Simulation summary

| Crystal | Space group | System | Theory | Remark | Result |
|---|---|---|---|---|---|
| amorphous gallium-zinc oxide (5:1 Ga:Zn) | - | Ga atom (bonded to 5 O; to 4 O without the defect; 3.62 Å from the defect) at an O vacancy holding one H (charge +1; as H on metal; the missing O was bonded to 3 Ga; nearest metals Ga at 1.7 Å, Ga at 1.8 Å, Ga at 2.6 Å, Ga at 3.3 Å and Ga at 3.4 Å) | LAK on r2SCAN geometries | such values missed their lab check; a learned potential made the glass; includes a lasting rearrangement of the glass | quadrupole coupling C_Q of ⁷¹Ga -20.9 MHz |
| TaSi2 | P6222, hexagonal | free-standing [10-10] NW (diameter 0.58 nm), 15 atoms per unit cell, composition Ta5Si10, T = 300 K, transport along the wire axis | r2SCAN meta-GGA | not checked against measurements; partly reconstructed from the ideal cut; another spin state competes | ballistic conductance 1.78 G₀; ballistic conductance per cross-sectional area 0.527 ×10¹⁵ S/m²; ratio to the bulk's ballistic conductance per area 1.48; ratio to the bulk's conductivity (at the same constant relaxation time) 1.80 |
| (101)-oriented α-cristobalite SiO2 with a single-silanol surface concentration of 4.9 × 10¹⁴ cm⁻² | - | W atom (in a molecule with no bond to the surface; bonded to 4 N) of intact adsorbed W(NtBu)2(NMe2)2, θ = 0.61 nm⁻² | HSE06 ΔSCF on r2SCAN+rVV10 geometries | its lab check passed, but had no case like this; its calibration, in a metal, may not carry over; less sure for a transition metal in a compound | core-level W 4f7/2 binding energy (from the vacuum level of the adsorbate-free surface, calibrated to one measured line) 38.93 eV |
| the reaction Al(CH3CH(CH2)CH3)(Cp)* → Al(CH3CH(CH2)CH3)* + (Cp)* on Al-terminated NiAl(100) | - | - | rev-vdW-DF2 | this method puts whole depositions too far uphill; an adsorbate's ring lies on the surface, and has nearly left its metal | reaction energy (each species adsorbed separately) -1.02 eV |
| ordered Ga0.125Al0.875N | Cm, monoclinic | Li_Al center, ordered-alloy cell, site 2a, N coordination number 4, mean interatomic distance to these N atoms 1.90 Å | DD-RSH-CAM | a lower state may be missing | zero phonon line (electron capture at charge -1) 3.56 eV; relaxation energy (electron capture at charge -1) 0.89 eV; mean phonon energy (electron capture at charge -1) 76 meV; lower bound on the Huang Rhys factor (electron capture at charge -1) 11.7; classical barrier to nonradiative capture (electron capture at charge -1) 2.01 eV; emission peak if radiative (electron capture at charge -1) 2.68 eV |
| CH3CHCHN(CH3)CH3 on Al-terminated Ni2Al3(10-11) | - | - | RPBE//rev-vdW-DF2 | the same calculation in rev-vdW-DF2 missed its lab check | adsorption energy (negative if bound) -0.93 eV; formation energy (against CH4(g), NH3(g) and H2(g)) 4.85 eV |
| missing Si atom close to the Si2N2O/Si(001) heterointerface | - | 3.5 Å on the Si side of interface 2, site bonded to 4 Si atoms | HSE06 hybrid DFT | one site in one model; a nearby site is lower; a lower state of another sort isn't counted; includes a wider rearrangement of the stack; the carrier is trapped on other atoms nearby; not converged with the cell's size; this method missed its lab check | effective correlation energy U (charge -1) 0.13 eV |
| bare β-Si3N4 (10-10) surface | - | Cl atom (bonded to Si of the surface; one of 2 alike) of reacted AlCl3 (split into AlCl (on N) and 2 × Cl (on Si)), θ = 0.76 nm⁻² | r2SCAN+rVV10 | other products may be lower | bond length Cl-Si (to the surface) 2.03 Å; height above the adsorbate-free surface's top heavy atom 2.5 Å |
| corundum (Al2O3) | - | Bi incorporated on the Al sublattice, q = +2, defect density 1×10²⁰ cm⁻³, without phonon-carrier scattering, orientational average | HSE06 (partly with r2SCAN force constants) + T-matrix and Boltzmann transport | the same calculation in r2SCAN missed its lab check on dopants that give free carriers; the defect's scattering is probably a little low; may not be converged in the phonon mesh | lattice thermal conductivity at 300 K (with only the defect's force-constant change) 32.0 W/(m K) |
| hydroxylated (-111) surface of monoclinic ZrO2 with 4.5 bridging OH groups per nm² | - | surface Zr atom (bonded to 8 O; 1.9 Å below the adsorbate-free surface's top heavy atom) beside intact adsorbed Si(nPr)(OMe)3, θ = 0.75 nm⁻² | PBEsol ΔSCF on r2SCAN+rVV10 geometries | its lab check passed, but had no case like this; a bond of the surface opens; less sure for a transition metal in a compound | core-level Zr 3d5/2 binding-energy shift (relative to the substrate's own line) 0.19 eV |
| hexagonal La2O3 | P-3m1 | F on O's site next to a vacancy of La, charge -3, spin 1/2, on the O site with 4 La at a mean 2.39 Å, about Cs symmetry, nucleus: La with 7 O at 2.35 to 2.80 Å, 3.76 Å from the atom with the most spin, mean of 2 alike | PBEsol on HSE06 geometries | - | net spin on the atom (in its Voronoi cell) 0.064 electrons |
| reaction Ti(N(CH3)2)4* → Ti(CH3NCH2)(N(CH3)2)3* + H* on Si-terminated C54-TiSi2(111) precovered with 13.2 H per nm² | - | lateral cell area: 1.82 nm² | harmonic transition-state theory on optB88-vdW//rev-vdW-DF2 | the same calculation in rev-vdW-DF2 missed its lab check on clean surfaces' barriers; the surface itself rearranges; the layer rearranges into a lower form than its reference; the layer has a lower arrangement that the search missed; counts from the reactant's rearranged layer; the search may have missed a lower arrangement of the layer; may include a further rebuilding of the surface; may be too fast, as any rise to the separated fragments isn't counted | log10 of the forward rate constant in s⁻¹ (200 °C) -4.8; log10 of the forward rate constant in s⁻¹ (300 °C) -2.2; log10 of the forward rate constant in s⁻¹ (400 °C) -0.4 |
| regular near-interface Si–Si bond in SiO2/Si0.75Ge0.25(001) (Si0.75Ge0.25 pseudomorphic to Si) | - | 1.5 Å from interface 1 on the Si0.75Ge0.25 side, at a site with 1 O and 3 Si nearest neighbours | HSE06 hybrid DFT | one site in one model; shallow levels aren't counted | stable charge across the gap of Si0.75Ge0.25 0.00 e |
| ordered In0.75Al0.25As | P-43m, cubic | Pt_i center, ordered alloy | DD-RSH-CAM | a lower state may be missing; this method missed its lab check | highest stable charge 1 e; lowest stable charge 0.00 e |
| short-circuited TaN(111)/Hf0.5Zr0.5O2(001)/TaN(111) capacitor with a polar Pca2_1 film and Ta-terminated electrodes | - | 8 cation planes thick, ordered alloy, rock-salt TaN strained to fit the film, abrupt single-domain model, polarization counted from cubic fluorite, with 1 O added for each outermost cation at its top interface, polarized away from the top interface | LDA on r2SCAN+rVV10 geometries | not checked against measurements; an electrode reconstructed in the reference capacitor; includes any change in the interface's reconstruction | energy change from the stoichiometric interface (relative to O2 at 0 K, uncorrected) -5.35 eV per O added |
| amorphous indium-zinc oxide (1:1 In:Zn) | - | Zn atom (bonded to 5 O; to 4 O without the defect; 3.12 Å from the defect) at an O vacancy with one H 4.6 Å away (charge -1; as H on metal; the missing O was bonded to 3 In and 1 Zn; the metals nearest to the vacant site are In at 1.7 Å, In at 2.3 Å, In at 2.5 Å, In at 2.5 Å and Zn at 3.5 Å) | r2SCAN meta-GGA | not checked against measurements; a learned potential made the glass; it may ionize in a larger cell; metals trap two of the electrons, and in HSE06 such forms are almost never as stable as charge +1; without the cell's charged background, about 0.2 eV higher per unit of positive charge; with the core hole its sign may differ | initial-state Zn 1s binding-energy shift (relative to its element's mean in the defect-free film) -0.46 eV; initial-state Zn 1s binding-energy shift (relative to the same atom without the defect) -0.32 eV |